Computed values

substitutional N at the O site in an amorphous HfO2 stack between TiN(001) electrodes (N = 8.6×10¹³ cm⁻², a-HfO2 site coordinated to 3 Hf, 4.5 Å from the electrode's outermost plane at interface 1) was studied in LAK (remark: one site in one model; the defect moves or rebonds away from this site; includes a wider rearrangement of the stack; only its sign was checked against measurements), where its shift in electron barrier height (positive if the EWF increases) equals 0.39 eV.

The reaction Si-C + H2 → Si-H + H-C of one molecule with one Si-C bond in hydrogenated amorphous silicon carbonitride (SiCN:H) with 21% H (modelled as Si46N32C26H28) (at one 2.09 Å bond picked for a low transition state, with the attacked Si bonded to 2 N and 2 C, and the leaving C to 1 H and 3 Si at angles of 101°, 111° and 129° to the bond) was studied in r2SCAN+rVV10 (remark: this method missed its lab check on reaction energies; the glass is a bond-switching model; this glass's gap and easiest reactions may be those of defects), where its net reaction energy E_rxn (reference: molecule in vacuum and empty glass matrix, negative values favorable) equals -0.52 eV.

the (30-31)[1-210] symmetric tilt grain boundary in hcp Hf was studied in GGA-PBEsol (remark: not checked against measurements), where its work of separation per unit area equals 3.50 J m⁻².

Within ωB97M-V//r2SCAN+rVV10, the reaction NH3(g) → NH2* + H* (dissociative adsorption) at two neighbouring top atoms (bare C and bare C) on otherwise H-passivated C(111) diamond surface (0.88 nm² surface cell) (remark: r2SCAN+rVV10 missed its lab check on barriers; a spin crossing wasn't calculated; a structure isn't fully relaxed; its electronic state is in doubt) is found to have an ETS relative to separated reactants of 0.48 eV.